Simulation summary

ordered Ge0.5SiSn0.5C (space group P3m1), (11-20) facet, 3.5 Å film by DFT (PBEsol) -> surface energy σ 0.8 J m-2
YHg (space group Pm-3m), (110) surface, 15.6 Å film by LDA (VWN) (remark: doubtful: it includes the strain energy of another functional's geometry) -> surface energy σ 1.1 J m-2
WGeSi (space group I4mm), (100) facet, 6.5 Å film by DFT (PBEsol) -> surface energy σ 2.6 J m-2
Ti3Sn (space group Cmcm), (001) facet, 4.7 Å film by MACE-MPA-0 (machine-learned potential) -> surface energy σ 1.5 J m-2
Na2LiGaAs2 (space group Cmce), (110) facet, 4.6 Å film by DFT-LDA (remark: doubtful: it includes the strain energy of another functional's geometry) -> surface energy σ 0.7 J m-2
kotulskite (PdTe) (space group P63/mmc), (11-20) surface, 10.5 Å film by DFT (PBE) -> surface energy σ 0.5 J m-2
RhCo (space group R-3m), (11-20) facet, 6.6 Å film by DFT (PBE) -> surface energy σ 2.2 J m-2
Sb2STe2 (space group C2/m), (010) surface, 4.1 Å film by PET-OMat-S (machine-learned potential) (remark: doubtful: the cells may differ in a second way, such as a distortion that only some of them made, so their differences needn't come from the stated change) -> surface energy σ 0.1 J m-2
In2PBi (space group R3m), (11-20) facet, 4.4 Å film by DFT (PBE) -> surface energy σ 0.3 J m-2
Ni (space group Fm-3m), (111) surface, 6.1 Å film by MACE-MPA-0 (machine-learned potential) -> surface energy σ 2.4 J m-2; vs measured: Ni (Fm-3m): mean surface energy = 1.9 J/m² (solid-vapour, near melting point)
ordered In0.5Al0.5As0.5Sb0.5 (space group R3m), (11-20) facet, 8.8 Å film by SCAN (remark: doubtful: it includes the strain energy of another functional's geometry) -> surface energy σ 0.6 J m-2
MoGeSi (space group I4mm), (110) facet, 4.6 Å film by DFT (PBE) (remark: doubtful: it includes the strain energy of another functional's geometry) -> surface energy σ 1.8 J m-2
C49 HfSi2 (space group Cmcm), (001) surface, 5.5 Å film by PET-OMat-S (machine-learned potential) -> surface energy σ 1.6 J m-2
rock-salt NaF, (001) facet, 11.4 Å film by DFT (PBE) (remark: doubtful: it includes the strain energy of another functional's geometry) -> surface energy σ 0.2 J m-2
ordered Hg0.75Zn0.25Se0.5Te0.5 (space group Cm), (010) facet, 6.6 Å film by r²SCAN+rVV10 (remark: doubtful: it includes the strain energy of another functional's geometry) -> surface energy σ 0.3 J m-2
α′-Ga2S3 (space group Cc), (010) facet, 6.6 Å film by DFT (PBE) -> surface energy σ 0.4 J m-2